Calculated properties

We ran r2SCAN+rVV10 on an unsupported (011) nanosheet comprising 8 cationic layers of m-Hf0.5Zr0.5O2 (P21/c) (Hf and Zr in alternate planes, bare) (remark: not checked against measurements) and found that its mean cation–O bond length for 2-coordinate O at the surface is 1.98 Å, its average q_Bader of surface O bound to 2 cations is -1.21 e, its mean cation–O bond length for 3-coordinate O at the surface is 2.12 Å and its average q_Bader of surface O bound to 3 cations is -1.33 e.

When an In atom (with a share of the trapped electrons; neighbours O at 2.12, 2.18, 2.19 and 2.27 Å; nearest metal Ga at 2.69 Å; 5.23 Å from the defect) at interstitial H (charge -1; as a hydroxyl; nearest metals Ga at 2.4 Å, Zn at 2.7 Å, In at 2.7 Å, Ga at 2.9 Å and Ga at 3.0 Å) in InGaZnO4 with an amorphous structure is calculated with HSE06 ΔSCF on r2SCAN geometries (remark: not checked against measurements; a learned potential made the glass; metals trap two of the electrons, and in HSE06 such forms are almost never as stable as charge +1; includes a lasting rearrangement of the glass; without the cell's charged background, about 0.2 eV higher per unit of positive charge), the In 3d core-level binding energy shift relative to the In average in the defect-free film is -0.54 eV.

When V on Ru's site at the I1 stacking fault on (0001) in Ru in P63/mmc is calculated with DFT-r2SCAN (remark: not checked against measurements; the reference site may not be converged), the ΔE_seg (site adjacent to the fault plane, nearest position, negative = segregation favored) is -0.027 eV and the E_seg at the most stable site near the fault, negative for binding is -0.031 eV.

When one hafnium atom incorporated on the cobalt sublattice of CoSi at 3.0 Å below the Co/Si-terminated (100) face is calculated with r2SCAN+rVV10 on rescaled rev-vdW-DF2 geometries (remark: the same calculation in rev-vdW-DF2 missed its lab check on pure metals; the slab may have a lower magnetic state; the clean slab may be magnetic), the E_f(Hf_Co) vs. solid Hf and FM bulk Co is 1.65 eV.

We ran r2SCAN+rVV10 on one triplet O2 molecule in amorphous Al2SiO5 (at one cell's bottleneck, in a ring of 2 Al, 3 Si and 5 O atoms, centred 1.64 Å from the nearest atom of the undisturbed glass, closest contact O to Al 2.01 Å) (remark: a learned potential made the glass; the search can miss sites where the gas takes an electron or reacts) and found that its site-to-site jump distance across the barrier is 3.3 Å, its Δr_max of the glass atoms (initial to final state of the jump) is 0.6 Å, its energy barrier for that single jump from its higher-energy side at coarser settings is 0.21 eV and its activation energy for that single hop out of the deeper well (coarser computational settings) is 1.96 eV.

We ran DFT-r2SCAN on C in Fd-3m (in shear on (001) along [110], other stresses relaxed) and found that its lowest phonon frequency at 14% shear strain (small-supercell wavevectors, translational modes excluded, negative if imaginary) is 18.10 THz and its lowest phonon frequency at 17.5% shear strain (small-supercell wavevectors, translational modes excluded, negative if imaginary) is 16.20 THz.

We ran binary-encounter-Bethe (BEB) theory on Hartree-Fock orbitals with an ωB97M-V threshold on gaseous SiH2(NCO) (name: dihydrido(isocyanato)silicon) (remark: not checked against measurements) and found that its maximum total electron ionization cross section σ_max is 7.76 Å² and its electron ionization (EI) cross-section peak energy is 78 eV.

We ran DFT-HSE06 on vanadium (V, which isn't a vacancy) on C's site in 3C-SiC in F-43m and found that its dNN(V–C) at q = +3 is 1.99 Å, its displacement of V from the lattice site in charge state +3 is 1.55 Å, its dNN(V–C) at q = +2 is 2.01 Å, its displacement of V from the lattice site in charge state +2 is 1.49 Å, its dNN(V–C) at q = +1 is 2.12 Å and its displacement of V from the lattice site in charge state +1 is 1.30 Å.

We ran rev-vdW-DF2 on *BH2F → *BH2 + *F over W(110) and found that its length of the breaking B-F bond in the transition state is 1.92 Å, its ν‡ (magnitude of the imaginary frequency, fixed slab) is 353 cm-1, its net charge on the adsorbate at the saddle point (Bader partitioning) is -1.05 e and its ΔZPE‡ (forward) is -0.04 eV.

When the isolated neutral B–Al diatomic system (lowest electronic state found, the interaction energy over the bare nuclei's repulsion) is calculated with scalar-relativistic r2SCAN (remark: not checked against measurements), the Coulomb screening function at an internuclear distance of 0.3 Å is 0.239, the Coulomb screening function at an internuclear distance of 0.35 Å is 0.199, the Coulomb screening function at an internuclear distance of 0.4 Å is 0.164, the Coulomb screening function at an internuclear distance of 0.45 Å is 0.135, the Coulomb screening function at an internuclear distance of 0.5 Å is 0.112 and the Coulomb screening function at an internuclear distance of 0.6 Å is 0.0779.

We ran DFT-r2SCAN on Ga on Al's site at the threading mixed (a+c) dislocation in AlN in P63mc (Burgers vector 1/3⟨11-23⟩, line along [0001], glide plane (1-100), lowest core structure found, one defect per 10.0 Å of line) and found that its distance between gallium and its closest atom in the bulk, charge 0 is 1.94 Å, its Löwdin atomic charge on Ga in the bulk (q = 0) is 0.85 e and its defect-induced volume change upon relaxation in the bulk, charge 0 is 1.9 Å^3.

We ran PBEsol ΔSCF on r2SCAN+rVV10 geometries on a Hf atom (in C10H9ClHf; bonded to 10 C and Cl, and to 3 Mo of the surface) of reacted HfCp2Cl2 (split into C10H9ClHf (on Mo), H (on Mo) and Cl (on Mo)) on bare Mo(110) slab (coverage 0.89 per nm²) (remark: its lab check passed, but had no case like this; its calibration, in a metal, may not carry over; other products may be lower; less sure for a transition metal in a compound) and found that its Hf 4f7/2 binding energy (referenced to the Fermi level, calibrated to one measured line) is 15.35 eV.

We ran transition-state theory on CCSD(T)//PBE0-D3(BJ) on the gas-phase reaction In(OtBu) → In(OH) + Me2C=CH2 (remark: not checked against measurements) and found that its common logarithm of the unimolecular rate coefficient in the high-pressure limit (s⁻¹), 200 °C is -15.3, its common logarithm of the unimolecular rate coefficient in the high-pressure limit (s⁻¹), 300 °C is -10.1 and its common logarithm of the unimolecular rate coefficient in the high-pressure limit (s⁻¹), 400 °C is -6.5.

We ran rev-vdW-DF2 on lone zinc adatom on suspended monolayer 1H-TaS2 with one oxygen dopant replacing an S atom of the upper face (at the transition state for passing through) and found that its height relative to the layer mid-plane (negative below) is 0.06 Å, its Bader charge of Zn is 0.69 e, its Hirshfeld atomic spin moment, Zn is 0.00 Bohr magnetons, its spin moment of the whole cell (N↑ − N↓) is 0 Bohr magnetons, its closest Zn–O distance is 1.99 Å and its closest Zn–S distance is 2.30 Å.

When the band of the twist of CH2 bonded to C and N (mixed with the wag of CH2 bonded to C and N; the higher in wavenumber of 2 such; one mode per cell) at the reacting site after the step O-H* + Hf(NEtMe)4 → O-Hf(NEtMe)3* + HNEtMe on Ge(100)-(2×1), with one OH and one H on each dimer, and every OH on the same side of the row (1.3 nm² cell) is calculated with DFT-PBEsol (remark: not checked against measurements; the product may have lower forms; rough, from few k-points), the IR intensity per cell summed over both in-plane directions is 2.1 km/mol.

We ran DFT-r2SCAN on trivalent Si center back-bonded to two N atoms and one O atom near the Si(001)/Si2N2O interface (3.4 Å into the amorphous Si2N2O from interface 2, total charge 0, reaction: Si-F + H2O → Si-OH + HF) (remark: one path at one site in one model; the end differs between HSE06 and r2SCAN; not checked against measurements) and found that its Ea,rev is 0.08 eV and its energy change of the reaction (products minus reactants) is 1.42 eV.

We ran DD-r2SCAN on the As_Si-Va_O complex in alpha-quartz SiO2 (net spin 0 μB at charge +1 and 1 μB at charge 0, in a metastable form at charge 0) (remark: other motions may carry the capture; one vibration describes it poorly; from an extrapolated curve; such barriers missed their lab check, and real ones can be far lower) and found that its Marcus activation energy for hole capture by the defect in charge state 0 is 0.65 eV.

We ran HSE06 on r2SCAN geometries on a Zn atom (bonded to 4 O; 3.58 Å from the defect) at interstitial H (charge -1; as H on metal; nearest metals Zn at 1.6 Å, Zn at 1.6 Å, Zn at 2.6 Å, Zn at 2.8 Å and Zn at 3.5 Å) in amorphous oxide of Ga and Zn in the atomic ratio 1:2 (remark: such values missed their lab check; a learned potential made the glass; usually not the lowest form at this charge; includes a lasting rearrangement of the glass) and found that its ⁶⁷Zn quadrupolar coupling constant C_Q is -23.1 MHz.

When the aqueous cleavage of the Si-O bond of Si(OH)-O at a corner of the cube Si8O12, whose other corners bear H (a cluster model of SiO2) by HF (3 further explicit waters, etchant at 1 mol/L, associative path) is calculated with ωB97M-V/SMD//B3LYP-D4 (remark: this method missed its lab check), the gas-phase electronic contribution to the activation free energy at 25 °C is 9.8 kJ/mol, the contribution of implicit solvation to the free energy of activation at 25 °C is -6.1 kJ/mol, the ZPE part of the Gibbs barrier (25 °C) is 2.1 kJ/mol, the ΔH_therm contribution to ΔG‡(25 °C) is 0.2 kJ/mol and the -TΔS term in the Gibbs free energy barrier at 25 °C is 53.9 kJ/mol.

We ran ωB97M-V//ωB97X-D3(BJ) on the gas-phase dissociation Hf(NMe2)2(OH)⁺ → Hf(NMe2)(OH)⁺ + NMe2 (remark: not checked against measurements) and found that its energy of dissociation at 0 K is 4.25 eV.

When the isolated neutral S–Hg diatomic system (lowest electronic state found, relative to the separate atoms) is calculated with scalar-relativistic CCSD(T) (remark: not checked against measurements), the E_int at R = 0.45 Å is 2507.8 eV, the E_int at R = 0.5 Å is 1821.2 eV, the E_int at R = 0.7 Å is 615.9 eV, the E_int at R = 0.8 Å is 372.3 eV, the E_int at R = 0.9 Å is 226.9 eV and the E_int at R = 1 Å is 141.0 eV.

When a Ga atom (bonded to 4 O at 1.81 to 1.88 Å) (the higher in coupling of 2 such) in amorphous oxide of In and Ga in the atomic ratio 2:1 (defect-free, quenched sample 1) is calculated with HSE06 on r2SCAN geometries (remark: such values missed their lab check; a learned potential made the glass), the ⁷¹Ga QCC (C_Q) is 26.5 MHz.

We ran PBE0-D3(BJ)/SMD//B3LYP-D4 with 12 explicit outer waters on the aqueous speciation reaction [Ti(C2H3O2)(OH)3(H2O)] + C2H4O2 = [TiO(C2H3O2)2(H2O)2] + H2O (ligand, in any protonation state: acetate) (remark: not checked against measurements, and ωB97M-V/SMD's mean absolute error on binding constants is 1.8 log units) and found that its common logarithm of the reaction equilibrium constant at 25 °C is 1.0.

When the gas-phase dissociation Rh(dmae) → Rh + dmae (dmae: 2-dimethylaminoethoxo) is calculated with r2SCAN-D4//ωB97X-D3(BJ) (remark: not checked against measurements; a ground state's spin is unsure; an atom's spin-orbit lowering may be too small), the BDE(0 K) is 3.06 eV.

When Ir_4/ML-MoTe2 (ML = monolayer) (unreacted with the surface) is calculated with r2SCAN+rVV10 (remark: this method missed its lab check; rests on an intact structure that is metastable against reacting with the surface; the flat form isn't level), the energy of the heaped or upright form less the flat-lying form is -1.26 eV.

We ran RPBE + transition-state theory with a kT/h prefactor on an O dangling bond (backed by one Si) near the interface of SiO2 on Si(001) (3.8 Å into the amorphous SiO2 from interface 1, total charge 0, reaction: O-H + H′2 → O-H′ + HH′) (remark: one path at one site in one model; the reactants have a lower arrangement; the same calculation in HSE06 missed its lab check) and found that its log10(kf/s⁻¹) with zero-point energy correction at 125 °C is -19.3 and its log10(kf/s⁻¹) with zero-point energy correction at 400 °C is -5.9.

When the third transition state in the aqueous cleavage of the Si-Ge bond of Si(GeH3)(OH)2-GeH3 (a cluster model of SiGe) by two HF (3 further explicit waters, etchant at 1 mol/L, its parts already together, associative path; at this point: 2 H transfers) is calculated with ωB97M-V/SMD//B3LYP-D4, the IAO atomic charge at the Si centre is 1.58 e and the IAO partial charge of the leaving germanium atom is -0.15 e.

When the gas-phase dissociation OSiMe3 → Si(O)Me2 + CH3 (parent molecule: trimethylsiloxyl radical) is calculated with PBE0-D3(BJ)//ωB97X-D3(BJ) (remark: not checked against measurements), the BDE(0 K) is 1.19 eV.

We ran DFT-PBEsol on interstitial H at the 1/2⟨110⟩ edge dislocation in Al in Fm-3m (Burgers vector 1/2⟨110⟩, line along ⟨112⟩, glide plane (111), one defect per 9.8 Å of line) (remark: the same calculation in r2SCAN missed its lab check; may be wrong, to judge by measurements) and found that its Eb to the dislocation, positive if attractive is 0.18 eV.

We ran r2SCAN ΔSCF on a Zr atom (bonded to 8 O at 2.01 to 2.54 Å; 2.7 Å into the orthorhombic Hf0.5Zr0.5O2 from the electrode's outer plane that the polarization points away from) in a stack of orthorhombic Hf0.5Zr0.5O2 between TiN(111) electrodes with 5.6 more O per nm² (remark: atoms' shifts narrowly missed their lab check; one small model of the interface; the oxide has a head-to-head domain wall; a final state screened by an electron from the metal, up to 1 eV under the poorly screened one; the oxide's binding energies are probably too high) and found that its offset of the solid's Fermi-referenced Zr 3d binding energy from the vacuum-referenced Zr 3d ionization energy of gaseous ZrF4 is -9.48 eV.

When C_O in HfO2 in Pca21 (in its lowest form at each charge) is calculated with DD-r2SCAN (remark: the supercell may bias an open shell's anisotropy; not checked against measurements), the lowest eigenvalue of the elastic dipole tensor in charge state -1, with the Fermi level at the VBM (positive for lattice expansion) is 3.7 eV, the median eigenvalue of Pij for q = -1 and EF = Ev (positive = lattice expansion) is 8.6 eV and the maximum principal elastic dipole, charge -1, EF − E_VBM = 0 (positive for expansion) is 11.7 eV.

When a Zn atom (with a share of the trapped electrons; neighbours O at 2.00, 2.09 and 2.10 Å; nearest metal Zn at 2.50 Å; 4.71 Å from the defect) at interstitial H (charge -1; as a hydroxyl; nearest metals Ga at 2.3 Å, Zn at 2.5 Å, Zn at 2.8 Å, Zn at 2.9 Å and Zn at 3.0 Å) in amorphous oxide of Ga and Zn in the atomic ratio 1:1 is calculated with DFT-r2SCAN (remark: not checked against measurements; a learned potential made the glass; metals trap two of the electrons, and in HSE06 such forms are almost never as stable as charge +1; includes a lasting rearrangement of the glass; without the cell's charged background, about 0.2 eV higher per unit of positive charge; with the core hole its sign may differ), the Zn 1s binding energy shift without final-state effects, relative to the Zn average in the defect-free film is 0.76 eV and the Zn 1s binding energy shift in the initial-state approximation, relative to the same atom without the defect is 0.61 eV.